r²SCAN+U, with HSE06's ε∞ run on LaFeF6 (R-3) finished: highest vibration at Γ, with the longitudinal shift = 591 cm⁻¹, static birefringence = 0.24
r²SCAN+U, with HSE06's ε∞ run on orthorhombic perovskite lanthanum vanadite finished: highest vibration at Γ, with the longitudinal shift = 712 cm⁻¹, largest principal refractive index = 2.31
r²SCAN+U, with HSE06's ε∞ run on nickel tantalate (NiTa2O6) (P321) finished: highest vibration at Γ, with the longitudinal shift = 872 cm⁻¹, largest principal refractive index = 2.22
r²SCAN+U, with PBEsol+U's ε∞ run on FeTi2NbO8 (C2/m) finished: highest vibration at Γ, with the longitudinal shift = 830 cm⁻¹
r²SCAN, with HSE06's ε∞ run on Ba3Sc2IrO9 (P-3m1) finished: highest vibration at Γ, with the longitudinal shift = 772 cm⁻¹, largest principal refractive index = 2.30
r²SCAN+U, with HSE06's ε∞ run on α-copper niobate finished: highest vibration at Γ, with the longitudinal shift = 908 cm⁻¹, static birefringence = 1.71
r²SCAN+U, with HSE06's ε∞ run on Al19CrO30 (P1) finished: highest vibration at Γ, with the longitudinal shift = 902 cm⁻¹, width of negative permittivity between 770 and 1250 cm⁻¹ = 98 cm⁻¹
r²SCAN+U, with HSE06's ε∞ run on Fe5NbO10 (P-1) finished: highest vibration at Γ, with the longitudinal shift = 795 cm⁻¹, largest principal refractive index = 2.49
r²SCAN, with HSE06's ε∞ run on Gd3ScO6 (P21/c) finished: highest vibration at Γ, with the longitudinal shift = 669 cm⁻¹
r²SCAN+U+rVV10, with HSE06's ε∞ run on Cu2AlO3 (Pmmn) finished: highest vibration at Γ, with the longitudinal shift = 908 cm⁻¹, total width of the hyperbolic ranges = 388 cm⁻¹
r²SCAN+U, with HSE06's ε∞ run on perovskite MnVO3 (Pnma) finished: highest vibration at Γ, with the longitudinal shift = 798 cm⁻¹, largest principal refractive index = 2.74
r²SCAN+U, with HSE06's ε∞ run on Ca3Fe7Si6O24 (C2) finished: highest vibration at Γ, with the longitudinal shift = 1003 cm⁻¹, largest principal refractive index = 1.92
r²SCAN+U, with HSE06's ε∞ run on Fe4B6O13 (Cc) finished: highest vibration at Γ, with the longitudinal shift = 1430 cm⁻¹, width of negative permittivity between 770 and 1250 cm⁻¹ = 10 cm⁻¹
r²SCAN+U, with HSE06's ε∞ run on Na2NiTiO4 (C2/c) finished: highest vibration at Γ, with the longitudinal shift = 707 cm⁻¹, static birefringence = 2.68
r²SCAN, with HSE06's ε∞ run on NaGdTi2O6 (Cmc21) finished: highest vibration at Γ, with the longitudinal shift = 895 cm⁻¹
r²SCAN+U, with HSE06's ε∞ run on CaFe3Ti4O12 (Im-3) finished: highest vibration at Γ, with the longitudinal shift = 774 cm⁻¹, largest principal refractive index = 2.40